Calculated properties

An O atom (bonded to 2 Ga and 1 Zn; 3.83 Å from the defect) at interstitial H (charge +1; as a hydroxyl; nearest metals Ga at 2.4 Å, Zn at 2.5 Å, Zn at 2.5 Å, Zn at 2.7 Å and Zn at 2.7 Å) in amorphous Ga-Zn mixed oxide with a molar Ga-to-Zn ratio of 1:2 was studied in HSE06 on r2SCAN geometries (remark: such values missed their lab check; a learned potential made the glass; includes a lasting rearrangement of the glass), where its C_Q (e²qQ/h) of ¹⁷O equals 5.02 MHz.
Within HSE06 on r2SCAN geometries, an O atom (bonded to 1 In and 2 Ga; 3.24 Å from the defect) at an O vacancy (charge 0; the missing O was bonded to 1 In, 1 Ga and 1 Zn; nearest metals Ga at 1.6 Å, Zn at 1.8 Å, In at 2.5 Å, Zn at 3.2 Å and Ga at 3.3 Å) in amorphous phase of In-Ga-Zn-O with 1:2:1 cation stoichiometry (remark: such values missed their lab check; a learned potential made the glass) is found to have a C_Q (e²qQ/h) of ¹⁷O of 6.43 MHz.
Within HSE06 on r2SCAN geometries, an O atom (bonded to 3 In at 2.05 to 2.18 Å) in amorphous In-Zn mixed oxide with a molar In-to-Zn ratio of 5:1 (quenched sample no. 6, free of defects) (remark: such values missed their lab check; a learned potential made the glass) is found to have a C_Q (e²qQ/h) of ¹⁷O of 1.97 MHz.
Within LAK on r2SCAN geometries, an O atom (bonded to 3 Ga; 3.57 Å from the defect) at an O vacancy holding one H (charge -1; as H on metal; the missing O was bonded to 3 Ga; nearest metals Ga at 1.9 Å, Ga at 2.0 Å, Ga at 2.2 Å, Ga at 3.0 Å and Ga at 3.2 Å) in Ga2O3 with an amorphous structure (remark: such values missed their lab check; a learned potential made the glass; metals trap two of the electrons) is found to have a C_Q (e²qQ/h) of ¹⁷O of 4.37 MHz.
An O atom (bonded to 1 In and 2 Ga; 3.11 Å from the defect) at an O vacancy (charge 0; the missing O was bonded to 2 In and 2 Ga; nearest metals Ga at 1.7 Å, In at 1.9 Å, Ga at 2.6 Å, In at 2.7 Å and Ga at 3.6 Å) in amorphous phase of In-Ga-Zn-O with 2:3:1 cation stoichiometry was studied in LAK on r2SCAN geometries (remark: such values missed their lab check; a learned potential made the glass), where its C_Q (e²qQ/h) of ¹⁷O equals 5.68 MHz.
An O atom (bonded to 1 In, 1 Ga and 2 Zn; 3.57 Å from the defect) at an O vacancy (charge 0; the missing O was bonded to 4 Zn; nearest metals Zn at 1.6 Å, Zn at 1.8 Å, Zn at 1.9 Å, Zn at 2.6 Å and Ga at 3.5 Å) in amorphous In-Ga-Zn oxide (In:Ga:Zn = 1:3:6) was studied in DFT-r2SCAN (remark: such values missed their lab check; a learned potential made the glass), where its C_Q (e²qQ/h) of ¹⁷O equals -3.62 MHz and its asymmetry parameter η of the electric field gradient tensor equals 0.65.
Within HSE06 on r2SCAN geometries, an O atom (bonded to 1 In and 2 Ga; 2.73 Å from the defect) at interstitial H (charge -1; as H on metal; nearest metals Ga at 1.6 Å, In at 2.0 Å, In at 3.3 Å, Ga at 3.4 Å and Ga at 3.5 Å) in amorphous In-Ga mixed oxide with a molar In-to-Ga ratio of 1:5 (remark: such values missed their lab check; a learned potential made the glass; usually not the lowest form at this charge; the sign means little, as η is near 1) is found to have a C_Q (e²qQ/h) of ¹⁷O of 5.07 MHz.
An O atom (bonded to 1 In and 3 Zn; to 2 In and 2 Zn without the defect; 3.86 Å from the defect) at interstitial H (charge -1; as a hydroxyl; nearest metals Zn at 2.4 Å, Zn at 2.9 Å, In at 2.9 Å, Zn at 2.9 Å and In at 3.0 Å) in amorphous In-Zn oxide (In:Zn = 1:3) was studied in HSE06 on r2SCAN geometries (remark: such values missed their lab check; a learned potential made the glass; it may ionize in a larger cell; metals trap two of the electrons, and in HSE06 such forms are almost never as stable as charge +1; includes a lasting rearrangement of the glass; the sign means little, as η is near 1), where its C_Q (e²qQ/h) of ¹⁷O equals 3.28 MHz.